Task: estimate the rev-vdW-DF2 result for a Ta(CH3)3Cl2 adsorbate on Si-terminated TaSi2(10-12) bearing 6.5 I atoms nm⁻² (surface cell area 1.53 nm²) (remark: the surface itself rearranges; an adsorbed state may be short-lived; the search may have missed a lower arrangement of the layer).
Answer: largest Ta-C bond length inside the adsorbate 2.15 angstrom and largest Ta-Cl bond length inside the adsorbate 2.33 angstrom